Compound & Space group & System & Method & Remark & Result \\
\hline
NiHf4Si & P4/mcc, No. 124 & neutral Hf on the Ni site, 24-atom supercell & HSE & - & density of electronic states g(E) within roughly 0.4 eV on either side of the Fermi level 0.707 states/eV per atom \\
Zn4Cu2Y3 (001) & C2/m, No. 12 & film thickness 15.1 Å & r²SCAN & - & E_vac − EF 3.12 eV \\
Bi2PtSe (11-20) & R-3m, No. 166 & film thickness 7.9 Å & HISS & - & density of electronic states g(E) within roughly 0.2 eV on either side of the Fermi level 0.442 states/eV per atom \\
TlCoCl3 & P63/mmc & (10-10) surface, 11.7 Å film & HSE & doubtful: this k-mesh is coarse for a metal & conduction band minimum below the vacuum level 3.26 eV \\
FeGa3 & P42/mnm & Mn substituting for Fe, 1 in 8 & AM05 & doubtful: it includes the strain energy of another functional's geometry & ΔE_sub 0.58 eV \\
ordered Ga0.75Al0.25N & R3m, No. 160 & neutral Ga-site vacancy (site 2 of 3), 32-atom cell, μi = μi(pure element) & GGA-PBEsol & - & formation energy 7.42 eV \\
IrRbPoO6 (11-20) & P312, No. 149 & film thickness 5.5 Å & LDA & - & magnetic moment per atom 0.03 μB/atom \\
SnGa2Te & I-42d, No. 122 & - & PBEsol+D3(BJ) & - & computed electronic gap between occupied and empty levels 0.042 eV \\